amorphous Al2O3 with 7.2 OH per nm², C atom (bonded to H and 2 C) of intact adsorbed acetylacetone (enol), coverage 0.90 per nm²
functional: r2SCAN ΔSCF on r2SCAN+rVV10 geometries
remark: not checked against measurements; one small patch, and a learned potential made the glass; the surface is metastable, as it has a lower form
C 1s core-level shift with respect to the C bound to H and 2 C atoms in gaseous Hacac: 0.29 eV
initial-state part of the C 1s shift (relative to C bonded to H and 2 C in gaseous Hacac): 1.12 eV
final-state (screening) part of the C 1s shift (relative to C bonded to H and 2 C in gaseous Hacac): -0.83 eV

silanol-terminated SiO2 (α-cristobalite, (101) face) with 4.9 single ≡Si–OH sites per nm², C atom (in C4H11NSi; bonded to 2 H, N and C; one of 2 alike) of the adsorbed product of the step O-SiH2(NEt2)* + H → O-SiH(NEt2)* + H2 (earlier: SiH2(NEt2)2 binds at O-H and loses NEt2 as HNEt2), coverage 0.61 per nm²
functional: PBEsol ΔSCF on r2SCAN+rVV10 geometries
remark: not checked against measurements; the product may have lower forms
core-level C 1s binding-energy shift (relative to C bonded to 2 H, N and C in gaseous SiH2(NEt2)2): -0.03 eV

bare (110)-oriented molybdenum surface, C atom (bonded to H and 2 C, and to 2 Mo of the surface; one of 2 alike) of intact adsorbed (2,4-dimethylpentadienyl)(ethylcyclopentadienyl)ruthenium, coverage 0.89 per nm²
functional: r2SCAN ΔSCF on r2SCAN+rVV10 geometries
remark: not checked against measurements; partly dissociated, with a bond stretched by over 18%
core-level C 1s binding-energy shift (relative to C bonded to H, 2 C and Ru in gaseous Ru(EtCp)(dmpd), 1.43, 1.43 and 2.19 Å from its heavy neighbours, after adding the adsorbate-free surface's work function): -1.01 eV
initial-state part of the C 1s shift (relative to C bonded to H, 2 C and Ru in gaseous Ru(EtCp)(dmpd), 1.43, 1.43 and 2.19 Å from its heavy neighbours, after adding the adsorbate-free surface's work function): 1.54 eV
final-state (screening) part of the C 1s shift (relative to C bonded to H, 2 C and Ru in gaseous Ru(EtCp)(dmpd), 1.43, 1.43 and 2.19 Å from its heavy neighbours, after adding the adsorbate-free surface's work function): -2.55 eV

β-Si3N4(0001) surface with 6.0 NH2 and 6.0 NH groups per nm², C atom (in C3H7Cl2Si; bonded to 2 H, C and Si) of the adsorbed product of the step N-H* + Si(nPr)Cl3 → N-Si(nPr)Cl2* + HCl, coverage 0.67 per nm²
functional: HSE06 ΔSCF on r2SCAN+rVV10 geometries
remark: not checked against measurements; the product may have lower forms
core-level C 1s binding-energy shift (relative to C bonded to 2 H, C and Si in gaseous Si(nPr)Cl3): -1.93 eV

fluorinated monoclinic HfO2(-111), with 18.3 F per nm², C atom (bonded to 2 O and C) of intact adsorbed acetic acid, coverage 0.76 per nm²
functional: PBEsol ΔSCF on r2SCAN+rVV10 geometries
remark: not checked against measurements; the surface is metastable, as it has a lower form; a bond of the surface opens; less sure, as electrons probably drifted into a level that the hole pulls down
ΔBE(C 1s) vs. C bonded to 2 O and C in AcOH(g): 0.96 eV

Ru(0001) with a quarter monolayer of atomic oxygen adsorbed at hcp hollows in a (2×2) arrangement, C atom (bonded to 3 H and N; one of 3 alike) of intact adsorbed AlH3(NMe3), coverage 0.99 per nm²
functional: RPBE ΔSCF on r2SCAN+rVV10 geometries
remark: not checked against measurements; at best metastable, as a reacted form is lower; the hole is probably overscreened in this small cell
core-level C 1s binding-energy shift (relative to C bonded to 3 H and N in gaseous AlH3(NMe3), after adding the adsorbate-free surface's work function): -1.18 eV

bare Si(100), with buckled dimers (p(2×2)), C atom (bonded to 2 O, and to Si of the surface) of intact adsorbed CO2, coverage 0.85 per nm²
functional: PBEsol ΔSCF on r2SCAN+rVV10 geometries
remark: not checked against measurements; less sure, as electrons probably drifted into a level that the hole pulls down
C 1s binding energy shift relative to C bonded to 2 O in gas-phase CO2: -5.30 eV